| compound | case | functional | remark | segregation energy relative to a substitutional site in bulk Cu (negative = favorable segregation) [eV] |
|---|---|---|---|---|
| fcc Cu symmetric tilt Σ5 (210)/[001] GB with Cr solute | solute on the Cu site 1.7 Å away from the interface plane, boundary area of 0.86 nm² per solute atom | r²SCAN | this method missed its lab check | -0.26 |